DFT results

Calculations on CsYTe2 (space group R3m) with PBEsol yield a mean long-wavelength refractive index of 2.619.
Calculations on ordered NaInSe0.5Te1.5 (space group C2) with PBEsol yield a CBM effective mass of 0.19 m0.
With HISS, we obtain for AuRhCu2 intermetallic (space group P4/mmm) (remark: doubtful: it relaxed to a cell whose proportions differ from the given one's by over 8%) a near-Fermi-level density of states (DOS, window half-width ≈ 0.2 eV) of 0.439 states/eV per atom, an average Fermi velocity of 5.901 10⁵ m/s, a G_Hill of 47.79 GPa, an E_Hill of 131.0 GPa, a C11 of 269.1 GPa and a C12 of 77.74 GPa.
With PBEsol, we obtain for CdPbCaO2ICl (space group Cm) (remark: without LO-TO splitting) a top zone-centre optical mode of 493 1/cm.
Calculations on SnSTe (space group I2_12_12_1) (uniaxial strain ε = -3% along [100]) with HSE06 yield a longest Te–X distance (X = first-shell neighbor) of 2.743 Å and an average transverse strain of 0.611 %.
Calculations on Ba2YAu5S6 (barium yttrium gold sulfide) (space group C2/m) with PET-MAD-S 1.6 (machine-learned potential) (remark: without LO-TO splitting) yield a top zone-centre optical mode of 331 1/cm.
Calculations on Tl3VO4 (thallium(I) orthovanadate) (space group Imm2) (uniaxial strain ε = +0.75% along [100]) with MACE-MPA-0 (machine-learned potential) yield an energy relative to the unstrained structure of 0.149 meV per atom and a uniaxial tensile stress (negative in compression) of 0.287 GPa.
With PBEsol+DMFT, we obtain for TiTaAl2 (space group P2/m) a maximum dynamically screened moment of a d shell in the paramagnetic state of 0.263 μ_B, a largest unscreened (instantaneous) d-shell local moment of 1.632 μ_B and a mass enhancement m*/m of 1.160.
Calculations on Li4AgAu3Se4 (lithium silver gold selenide) (space group C2/m) with HSE06 (remark: doubtful: it relaxed to a cell whose proportions differ from the given one's by over 8%) yield a volume of 22 Å^3/atom.
With PBEsol, we obtain for Ir5Co intermetallic (space group P4/mmm) a near-Fermi-level density of states (DOS, window half-width ≈ 0.4 eV) of 1.044 states/eV per atom, a G_Hill of 226.6 GPa, an E_Hill of 560.7 GPa, a C11 of 696.0 GPa, a C12 of 151.4 GPa and a C13 of 238.3 GPa.
With PBEsol, we obtain for TiCo3B (titanium cobalt boride) (space group Pm-3m) a bulk modulus B_0 of 239 GPa.
Calculations on RbBaBi (space group P4/nmm) with PBEsol yield a formation energy per atom of -0.7 eV per atom.